DFT results

formula & system & method & remark & O 1s CEBE (zero at E$_F$, scale calibrated to one measured line) [eV] \\
\hline
amorphous SiO$_2$ sandwiched between TaN(001) electrodes with 4.0 additional O atoms/nm² & added O atom (bonded to 5 Ta at 2.18 to 2.59 Å; in the electrode's outer plane) at O on N's site (in the electrode's outer plane) in a stack & LAK ΔSCF on r2SCAN geometries & atoms' shifts narrowly missed their lab check; one small model of the interface; the oxide's binding energies are probably too high & 531.19 \\